Calculated properties

Y3Pd2Al (space group P4/mmm) by SevenNet-l3i5 (machine-learned potential) -> bulk elastic modulus 81 GPa
Br1 Cl1 Zr1, neutral Br_Cl in a sheet, supercell size: 36 atoms, reference: pure elements by GGA-PBEsol -> E_form 0.4 eV